Calculated properties

compound & symmetry & system & theory & calculated band-gap energy [eV] & experiment \\
\hline
hafnium titanate & P$\bar{4}$m2 & keeping the HfZrO$_4$ lattice & GW (G0W0 from PBE) & 3.42 & HfTiO4 (orthorhombic, Pbcn): optical gap = 3.42 eV (nanostructure, nanocrystalline sputtered film, allowed indirect transition, optical transmission) \\
B$_7$P$_8$Sc & P$\bar{6}$m2 & - & vdW-DF-cx & 0.17 & - \\
MoN$_6$Ti$_5$ & C2/m & -3.6% strain applied along the [001] axis & SCAN & 0.00 & - \\
Al2PAs & Pmn21 & -0.8% biaxial strain in the (001) plane & HSE06 & 2.43 & - \\
Al$_8$As$_7$Sb & Pm & -1.2% strain applied along the [010] axis & HSEsol & 1.78 & - \\
AlInSb$_2$ & P3m1 & - & GW (G0W0 from PBE) & 0.94 & - \\
Nb2C & P-3m1 & +1.5% uniaxial strain along [11-20] & LDA (VWN) & 0.00 & unstrained NbC0.5 (alloy, orthorhombic): band gap = 0 eV (a metal, no gap) \\
manganese sulfide & I$\bar{4}$m2 & - & SCAN & 2.01 & - \\